{"compound": "W(CO)₆ adsorption complex on OH-covered amorphous InGaZnO₄, with 6.9 OH groups/nm²", "system": "intact molecule, surface coverage 0.86 nm^-2", "method": "r2SCAN+rVV10", "remark": "not checked against measurements; one small patch, and a learned potential made the glass; the surface is metastable, as it has a lower form", "E_ad (negative values indicate attraction to the surface) [eV]": -0.73}
{"compound": "monoclinic HfO₂", "space_group": "P2₁/c", "system": "Co in an interstitial position (Coᵢ), charge +2, spin 1/2, about Ci symmetry, nucleus: Co with 4 O at 1.87 to 1.89 Å and 2 Hf at 2.53 Å, part of the defect and with the most spin", "method": "PBEsol on HSE06 geometries", "remark": "not checked against measurements", "⁵⁹Co NQCC [MHz]": 75.5}
{"compound": "gaseous [AlBr3]2", "system": "name: aluminium tribromide dimer", "method": "CCSD(T)//ωB97X-D3(BJ)", "IE_v [eV]": 10.82, "adiabatic ionization energy [eV]": 9.78}
{"compound": "gas-phase reaction SMe → S + Me", "method": "r2SCAN-D4//PBE0-D3(BJ)", "remark": "not checked against measurements", "bond dissociation enthalpy (BDE) at 298 K [kJ/mol]": 300.8}
{"compound": "wurtzite GaN", "space_group": "P63mc", "system": "Li on Ga's site, charge 0, spin 1, about Cs symmetry, nucleus: Li with 4 N at 1.91 to 2.33 Å, part of the defect, 2.25 Å from the atom with the most spin", "method": "r2SCAN on HSE06 geometries", "a_iso(⁷Li) [MHz]": -8.91, "dipolar HFCC A_dip of ⁷Li (A∥ = A_iso + 2A_dip) [MHz]": -1.13, "e²qQ/h for ⁷Li [MHz]": 0.39, "net unpaired spin inside the atomic Voronoi polyhedron [electrons]": 0.044}
{"compound": "Se–Ta pair (neutral atoms, isolated)", "system": "lowest-energy spin-unrestricted solution found", "method": "scalar-relativistic r2SCAN", "net number of unpaired spins at a separation of 0.35 Å": 1, "net number of unpaired spins at a separation of 0.4 Å": 1, "net number of unpaired spins at a separation of 0.45 Å": 1, "net number of unpaired spins at a separation of 0.5 Å": 1, "net number of unpaired spins at a separation of 0.6 Å": 1, "net number of unpaired spins at a separation of 0.7 Å": 1}
{"compound": "wurtzite-type AlN with scandium substituted on 50% of the cation sites", "system": "(0001) growth plane, -1% biaxial strain, one quasi-random Al₂₄Sc₂₄N₄₈ simulation cell, free of domain walls", "method": "DFT (r2SCAN)", "remark": "not checked against measurements", "elastic stiffness coefficient c11 (Voigt notation) [GPa]": 288, "elastic stiffness coefficient c12 (Voigt notation) [GPa]": 159, "elastic stiffness coefficient c13 (Voigt notation) [GPa]": 139, "elastic stiffness coefficient c33 (Voigt notation) [GPa]": 150, "elastic stiffness coefficient c44 (Voigt notation) [GPa]": 103}
{"compound": "gas-phase reaction VOCl3 + NH3 → VOCl2(NH2) + HCl", "method": "transition-state theory on ωB97M(2)//PBE0-D3(BJ)", "remark": "not checked against measurements; the barrier from the reactants' complex may be much higher", "base-10 logarithm of the per-molecule reaction rate in s⁻¹ at 200 °C and p(co-reactant) = 100 Pa": -6.4, "base-10 logarithm of the per-molecule reaction rate in s⁻¹ at 300 °C and p(co-reactant) = 100 Pa": -4.8, "base-10 logarithm of the per-molecule reaction rate in s⁻¹ at 400 °C and p(co-reactant) = 100 Pa": -3.6}